First-principles data

the reaction Al(C2H5)2* + TaBr5* → Al(C2H5)2Br* + TaBr4* on Al-terminated Al3Ta(110) was studied in optB88-vdW//rev-vdW-DF2 (remark: this method puts whole depositions too far uphill), where its reaction energy (each species adsorbed separately) equals -1.56 eV.

the splitting of an adsorbed H2 molecule into 2 H adatoms on W(110) was studied in harmonic transition-state theory on r²SCAN+rVV10//rev-vdW-DF2 (remark: the same calculation in rev-vdW-DF2 missed its lab check on barriers), where its log10 of the forward rate constant in s⁻¹ (200 °C) equals 13.0, its log10 of the forward rate constant in s⁻¹ (300 °C) equals 13.1, its log10 of the forward rate constant in s⁻¹ (400 °C) equals 13.1, its log10 of the backward rate constant in s⁻¹ (300 °C, per site at unit coverages) equals 3.0 and its log10 of the reaction probability per collision from the gas (300 °C) equals 0.0.

Within r²SCAN on HSE06 geometries, Mg on Hf's site next to a vacancy of O in monoclinic HfO2 (space group P21/c) (charge +1, spin 1/2, on the O site with 3 Hf at a mean 2.08 Å, about C1 symmetry, nucleus: Hf with 7 O at 2.08 to 2.29 Å, 3.88 Å from the atom with the most spin) (remark: this charge is never the stable one) is found to have a net spin on the atom (in its Voronoi cell) of -0.002 electrons.

An O atom (of a hydroxyl; neighbours In at 2.18 Å (which has 6 O), In at 2.21 Å (5 O), In at 2.24 Å (6 O); H at 0.988 Å; 0.99 Å from the defect) at interstitial H (charge +1; as a hydroxyl; nearest metals In at 2.5 Å, In at 2.6 Å, In at 2.8 Å, In at 2.9 Å and In at 2.9 Å) in amorphous InGaO_x (In/Ga = 3/1) was studied in r2SCAN meta-GGA (remark: such values missed their lab check; a learned potential made the glass), where its quadrupole coupling C_Q of ¹⁷O equals -4.89 MHz and its field-gradient asymmetry η equals 0.28.

Within LAK on r²SCAN geometries, an O atom (bonded to 1 In and 3 Zn at 1.94 to 2.14 Å) in amorphous In-Ga-Zn oxide (In:Ga:Zn = 1:3:2) (defect-free, quenched sample 2) (remark: such values missed their lab check; a learned potential made the glass) is found to have a quadrupole coupling C_Q of ¹⁷O of -2.34 MHz.

A surface Si atom (bonded to H and 2 Si, and to Co of the adsorbate; 0.3 Å above the adsorbate-free surface's top heavy atom) beside the adsorbed product of the step Si-H* + CoCp2 → Si-Co(C5H5)* + CpH on Si(100)-(2×1):H with H–Si–Si–H dimers (at a coverage of 0.85/nm²) was studied in r²SCAN+rVV10 (remark: the product may have lower forms), where its bond length Si-H equals 1.51 Å, its shortest bond length Si-Si equals 2.39 Å, its longest bond length Si-Si equals 2.41 Å and its bond length Si-Co (to the adsorbate) equals 2.32 Å.

Within LAK on r²SCAN geometries, an In atom (neighbours O at 2.03, 2.05, 2.10 and 2.12 Å; nearest metal In at 3.18 Å; 2.35 Å from the defect) at an O vacancy (charge +1; the missing O was bonded to 4 In; nearest metals In at 2.0 Å, In at 2.3 Å, In at 2.4 Å, In at 2.6 Å and In at 3.7 Å) in amorphous In-Ga-Zn oxide (In:Ga:Zn = 5:1:3) (remark: a learned potential made the glass; it may ionize in a larger cell; this form is never the stable one in HSE06) is found to have a net s spin on the atom (in its PAW sphere) of 0.003 electrons, a net p spin on the atom (in its PAW sphere) of 0.000 electrons and a net d spin on the atom (in its PAW sphere) of 0.003 electrons.

N on O's site next to a vacancy of O in beta-Ga2O3 (space group C2/m) (charge +1, on the Ga site with 4 O at 1.84 to 1.87 Å, the O site with 4 Ga at 1.87 to 2.08 Å and the O site with 4 Ga at 1.87 to 2.08 Å, atom: Ga with 4 O at 1.87 to 2.17 Å and 1 N at 1.94 Å, 1.9 Å from the defect) was studied in r2SCAN meta-GGA, where its Bader charge of Ga (ground state) equals 1.87 e and its change in the Bader charge of Ga (from the perfect crystal) equals -0.13 e.

gaseous WCl5 (name: tungsten pentachloride) was studied in ωB97M-V without VV10//ωB97X-D3(BJ) (remark: not checked against measurements), where its mean static electronic polarizability equals 18.8 Å³.

Within scalar-relativistic Hartree-Fock, an isolated neutral I–Tl atom pair (lowest electronic state found, head-on collision, vs. center-of-mass energy) (remark: not checked against measurements; lacks spin-orbit coupling, which matters here) is found to have a distance of closest approach (at 1 eV) of 2.191 Å, a distance of closest approach (at 3 eV) of 2.084 Å, a distance of closest approach (at 10 eV) of 1.873 Å, a distance of closest approach (at 30 eV) of 1.614 Å and a distance of closest approach (at 100 eV) of 1.311 Å.

an isolated neutral Co–Ru atom pair (energies in the center-of-mass system, classical scattering by the repulsive branch of the lowest state identified) was studied in scalar-relativistic ωB97M-V (remark: not checked against measurements), where its momentum-transfer cross section (at 100 eV) equals 3.65 Å², its momentum-transfer cross section (at 300 eV) equals 2.38 Å², its momentum-transfer cross section (at 1000 eV) equals 1.37 Å² and its momentum-transfer cross section (at 3000 eV) equals 0.741 Å².

the gas-phase dissociative electron attachment e⁻ + SiF3(OPh) → SiF3⁻ + OPh was studied in B2GP-PLYP-D3(BJ)//ωB97X-D3(BJ) (remark: not checked against measurements; spin-contaminated), where its thermochemical threshold energy at 0 K equals 2.41 eV.

α-WB (r2SCAN-optimized geometry) was studied in PBEsol + Boltzmann transport with a constant mean free path (remark: the same calculation in r2SCAN missed its lab check), where its ordinary weak-field Hall coefficient at 295 K (negative if electron-like) (field along a) equals -1.44 ×10⁻¹⁰ m³/C, its ordinary weak-field Hall coefficient at 295 K (negative if electron-like) (field along c) equals -0.850 ×10⁻¹⁰ m³/C and its ordinary weak-field Hall coefficient at 295 K (negative if electron-like) (averaged over directions) equals -1.24 ×10⁻¹⁰ m³/C.

Within r²SCAN+rVV10 on rescaled rev-vdW-DF2 geometries, Cu(110) with one Cu atom 2.5 Å below the surface replaced by As (remark: the same calculation in rev-vdW-DF2 missed its lab check on pure metals) is found to have a substitution energy (As taken from gaseous AsH3 minus 3/2 H2, Cu returned to solid Cu) of -0.28 eV and a segregation energy (from the like site 3.7 Å deep, negative if this site is favored) of 0.03 eV.

the reaction Ru(EtCp)2* → Ru(EtCp)* + (EtCp)* on Ru(10-15) precovered with 1.2 (EtCp) per nm² (lateral cell area: 1.69 nm²) was studied in rev-vdW-DF2 (remark: this method missed its lab check on clean surfaces' barriers; an adsorbed state may be short-lived), where its activation barrier from the adsorbed reactant equals 0.03 eV.

Within B2GP-PLYP-D3(BJ)//ωB97X-D3(BJ), the gas-phase ion-pair formation e⁻ + InClBr → InBr⁺ + Cl⁻ + e⁻ (remark: not checked against measurements) is found to have a thermochemical threshold energy at 0 K of 7.54 eV.

CH2NH2(a) → CH2NH(a) + H(a) on IrAl(110)-Al/Ir was studied in r²SCAN+rVV10//rev-vdW-DF2 (remark: not checked against measurements), where its reaction energy (each species adsorbed separately) equals -0.30 eV.

Sc/Nb co-substituted Pca2₁ HfO2 (Sc on 3.12% of cation sites, Nb on 3.12% of cation sites) (zero external stress, one Hf30ScNbO64 SQS supercell, one domain, index 1 for the long axis and 3 for the polar axis, pointing along P relative to fluorite) was studied in GGA-PBEsol (remark: not checked against measurements), where its elastic constant C44 equals 90 GPa, its elastic constant C55 equals 91 GPa and its elastic constant C66 equals 132 GPa.

the Sc-rich antiphase boundary on (2 1 0) with displacement vector 1/2[1 -1 1] in CsCl-type ScAl was studied in r2SCAN meta-GGA (remark: without spin, though a magnetic state lies lower), where its radius of the largest interstitial hole, to the nearest nucleus equals 2.00 Å.

an N dangling bond with three Ga back bonds close to the interface of Al2SiO5 on (0001) GaN (1.1 Å into the GaN from interface 2, the N face, (000-1), of GaN against Al2SiO5, total charge 0, reaction: among the atoms of N• + H2, a step that breaks N-H and forms N-H) was studied in r2SCAN meta-GGA (remark: one path at one site in one model; a more direct path may be much lower; only H's modes are counted; not checked against measurements), where its zero-point correction to the forward barrier (with hydrogen) equals -0.013 eV, its zero-point correction to the forward barrier (with deuterium) equals -0.009 eV, its zero-point correction to the reverse barrier (with hydrogen) equals -0.013 eV, its zero-point correction to the reverse barrier (with deuterium) equals -0.009 eV, its zero-point correction to the reaction energy (with hydrogen) equals 0.000 eV and its zero-point correction to the reaction energy (with deuterium) equals 0.000 eV.

The reaction OH(surface) + 1/2 Cl2(g) → Cl(surface) + 1/2 O2(g) + 1/2 H2(g) on α-cristobalite SiO2(101) bearing 4.9 single silanols per nm², after substitution of 1.2 OH per nm² by Cl (A = 1.63 nm² per surface cell) was studied in rev-vdW-DF2//r²SCAN+rVV10 (remark: not checked against measurements), where its mean reaction energy (from zero up to this coverage) equals 1.73 eV.

Within r²SCAN + a wind-force scattering model, the jump of one solute Cr atom into a neighboring Al vacancy in Al (space group Fm-3m, cubic) (jump vector (0, 0.5, 0.5) in fractional coordinates, jump length 2.83 Å) (remark: this method missed its lab check; the functionals differ widely) is found to have an electron-wind coefficient K, the wind's effective charge times the resistivity (negative if pushed along the electron flow) (current along the jump) of -302 μΩ cm.

Within binary-encounter-Bethe (BEB) theory on Hartree-Fock orbitals with an ωB97M-V threshold, gaseous HfCl3(NEtMe) (name: trichloro(ethylmethylamido)hafnium) (remark: not checked against measurements; Hartree-Fock's electronic state may differ from DFT's) is found to have a total electron-impact ionization cross section at 10 eV of 0.139 Å², a total electron-impact ionization cross section at 12 eV of 0.439 Å², a total electron-impact ionization cross section at 15 eV of 2.25 Å², a total electron-impact ionization cross section at 20 eV of 7.44 Å², a total electron-impact ionization cross section at 30 eV of 14.7 Å² and a total electron-impact ionization cross section at 50 eV of 20.8 Å².

Within r²SCAN with HSE06 band edges, Au at the Ge position in GeSi3 (space group P-4m2, tetragonal) (ordered phase of the alloy) (remark: such peaks were too low in GaN; this method missed its lab check on levels) is found to have an emission peak if radiative (electron capture at charge +1) of 0.49 eV.